Computed values

Crystal, Space group, Case, Method, Remark, Result, experiment
La3Ni2S6, No. 139, "biaxial ε∥ = -2.4%, (001) plane", optB86b-vdW, -, DOS within ~0.4 eV of EF 0.573 states/eV per atom, -
TiH4, No. 15, under 2 GPa, r2SCAN+D3(BJ), -, DOS within ~0.2 eV of EF 0.071 states/eV per atom, -
Na2SrO2, No. 164, -, r²SCAN, -, calculated VBM–CBM gap 3.43 eV, -
FePd2Cu, No. 139, up-up-down-down spin configuration, r²SCAN, -, net magnetic moment μ 0.00 μB per atom, -
TaW2, No. 194, -, BEEF-vdW, -, DOS within ~0.4 eV of EF 0.823 states/eV per atom, -
C12H4F4Br2O2, P-1, -, optPBE-vdW, -, mh* (harmonic average over directions) 2.533 m_e, -
CoAgNi5, No. 160, -, r²SCAN, -, net magnetic moment μ 0.78 μB per atom, -
Mg8Pt4Pd2ZnCu, P2/m, -, HSE06, -, calculated VBM–CBM gap 0.00 eV, -
Ni3Cd, No. 139, spin-restricted, PBEsol, -, a 3.669 Å; lattice constant c 14.68 Å; mass density 9.696 g/cm^3; average nearest-neighbor distance ⟨dNN⟩ 2.590 Å, -
NiAs-type MgS, -, -, PBEsol, -, formation energy from the elements -1.46 eV/atom, "MgS (niningerite, Fm-3m): formation enthalpy -348 kJ/mol (298.15 K)"
Ga2Al4P5As, No. 156, "biaxial ε∥ = -3%, (0001) plane", HSE06, -, strong-absorption onset (α = 10 μm⁻¹) 3.931 eV; R at 589 nm 23.94 %; real part of the complex refractive index at 589 nm 2.916; extinction coefficient κ (λ = 589 nm) 0.000; real part of the complex refractive index at 193 nm 2.350; extinction coefficient κ (λ = 193 nm) 3.086, -
CsErO2, No. 166, -, PBEsol+SOC, -, net magnetic moment μ 0.72 μB per atom, -
TiNbNiAl5, No. 3, -, PBEsol, -, DOS within ~0.2 eV of EF 0.696 states/eV per atom, -
Pt2Co3Ni2Al7, P2/m, -, PBEsol, -, shortest Pt nearest-neighbour distance 2.600 Å; distance from platinum to the furthest atom in its first coordination sphere 2.940 Å, -
KRb5Ag2Br4, No. 12, "-2.25% strain along [100], no Poisson relaxation", HSE06, doubtful, mh* (harmonic average over directions) 1.331 m_e, -
MgAg2MnO4, No. 10, "biaxial ε∥ = -1.5%, (001) plane", PBEsol, -, calculated VBM–CBM gap 0.16 eV, -